Simulation summary

We ran HSE06 on Y/Ta co-substituted Pca2₁ ZrO$_2$ (Y on 3.12% of cation sites, Ta on 3.12% of cation sites) (fully relaxed, single Zr$_{30}$YTaO$_{64}$ SQS) (remark: not checked against measurements) and found that its calculated energy band gap (counting any defect levels) is 5.31 eV.

We ran r2SCAN on the P21/c monoclinic phase of Hf$_{0.5}$Zr$_{0.5}$O$_2$ with Ti dopants occupying 6.25% of cation sites (fully relaxed, single Hf$_{15}$Zr$_{15}$Ti$_2$O$_{64}$ SQS) (remark: not checked against measurements) and found that its min(a$_{pc}$, b$_{pc}$, c$_{pc}$) is 5.115 Å, its intermediate pseudocubic lattice parameter is 5.183 Å and its longest pseudocubic lattice parameter is 5.303 Å.

When 4H-SiC:P (P63mc, 0.781% of Si sites, [P] = 3.8×10²⁰ cm⁻³) (neutral dopants periodically arranged on quasi-cubic sites (4 C neighbors, symmetry 3m), undoped lattice constants from r2SCAN, SOC omitted) is calculated with r2SCAN (remark: not checked against measurements; another form is close in energy, and other methods may prefer it), the Fermi energy measured from the bottom of the conduction band for rigid filling of the undoped host bands with as many electrons is 0.212 eV and the density of states at the Fermi energy for a rigid-band model of the pristine host with equal electron density is 4e+21 per eV per cm³.

We ran r2SCAN+rVV10 on co-substituted layered hexagonal Al$_{0.67}$Sc$_{0.33}$N (no buckling allowed) with Ca at a cation fraction of 2.08% and O at an anion fraction of 2.08% (fully relaxed, single Al$_{31}$Sc$_{16}$CaN$_{47}$O SQS) (remark: not checked against measurements) and found that its energy relative to the wurtzite phase is 78.1 meV per formula unit.